DFT results

- P on Si's site near the interface of nitrided SiO2 on the polar faces of 4H-SiC, 0.7 Å into the 4H-SiC from interface 1, the Si face, (0001), of 4H-SiC against nitrided SiO2: TASK (remark: one site in one model; the same calculation in HSE06 missed its lab check) defect level (+1/-1) above EV of 4H-SiC 2.86 eV